formula & space group & theory & result \\
\hline
ThPo$_{2}$ & No. 164 & r²SCAN shifted to the HSE06 gap + spin-orbit coupling & n$_{o}$(589 nm) 3.25; n$_{c}$(589 nm) 3.11 \\
Ca2GeSe4 & Pnma & r²SCAN+rVV10 shifted to the HSE06 gap & index of refraction for a-polarized light (589 nm) 2.39; refractive index along the b axis at 589 nm 2.36; n$_{c}$(589 nm) 2.48 \\